Simulation summary

formula  functional  remark  maximum zone-center phonon frequency (no LO-TO splitting) [cm-1]  measured
tetragonal ZnF$_2$  rVV10  without LO-TO splitting  498  highest zone-centre phonon 522 cm⁻¹ (rutile, B2g Raman)